Computed values

crystal  space group  system  method  result
Ta2AlC  P6_3/mmc  Y diffusion via vacancies, starting from Y_Al + V_Al, lowest-energy pair with Y moved to the Ta site  r²SCAN  magnetic moment of Y in the lowest-energy state 0 μB; defect relaxation volume in the ground state 11.2 Å3; shortest Y–C interatomic distance in the most stable configuration 2.39 angstrom; shortest Y–Al interatomic distance in the most stable configuration 2.85 angstrom; shortest Y–Ta interatomic distance in the most stable configuration 2.96 angstrom
Hf  P63/mmc  Y on Hf's site  r²SCAN  Y magnetic moment 0 μB; Ω_rel 7.1 Å3; closest Y-Hf contact 3.18 angstrom